Computed values

According to PBEsol on r2SCAN geometries, the recoil ejection of TiO4 from the surface of O-modified TiN(100) (8.4 O nm⁻² added to the bare surface) (TiO4 with its shared ligands kicked outward normal to the surface, its Ti bonded to 1 surface N atoms and its O atoms making 4 bonds to surface Ti, Ti 0.25 Å under the uppermost atom, 0.71 nm², 0 K) (remark: not checked against measurements) has an unrelaxed removal energy of neutral TiO4 (all atoms fixed) of 22.30 eV.